[TASK] Ca1 O3 Si1 (No. 15): excess of the minimum direct energy gap over E_g (DFT, TASK functional) = 0.00 eV
[r2SCAN] O6 Ru2 Y1(0001) surface (No. 162): surface formation energy = 1.23 J m-2
[r2SCAN+rVV10] Na2Ca3Al2F14 (I213): elongation of the Wulff polyhedron = 1, equilibrium crystal shape (ECS) flatness = 1, largest {hkl} Wulff area fraction = 46 %, surface energy weighted by Wulff facet area fractions = 0.79 J m-2, formation energy at a particle size of 5 nm = -3.847 eV/atom, sphericity (Wulff construction) = 0.971
[a learned potential, on slabs that it relaxed and DFT didn't] Ge3 Sc4 (No. 220), face: (1 0 0): Wulff-averaged surface energy from slabs optimized by a machine learning interatomic potential without DFT relaxation = 1.65 J m-2, fractional contribution of the dominant facet family to the Wulff surface area, using MLFF-relaxed rather than DFT-relaxed slabs = 66 %, Wulff shape flatness (MLIP-relaxed slabs, no DFT relaxation) = 1, Wulff shape elongation (MLIP-relaxed slabs, no DFT relaxation) = 1, ECS sphericity from MLFF-relaxed slabs without DFT relaxation = 0.98, relative area of the {100} form in the equilibrium morphology (slabs optimised with a machine-learning force field, not by DFT) = 13.3 %
[r2SCAN+rVV10] Cs8 Cu16 Pt1 Se32 V7 (No. 1) (remark: the magnetic order is undecided): maximum magnetic moment on an individual atom = 0.21 μ_B, saturation magnetization = 0.01 T
[r2SCAN] Hf14 O32 V1 Zr1 (No. 1): incompressibility = 203 GPa
[r2SCAN+rVV10, against HSE06's band edges] C2 Cu1 N3 (No. 63), Zn at an interstitial site (Zn_i): E_C − E_D = 1.72 eV, defect acceptor level above the valence band edge = 3.38 eV, deepest defect level measured from the nearest band edge = 1.68 eV
[r2SCAN] Cr1 Te2 Tl1 (No. 164): formation enthalpy = -0.45 eV/atom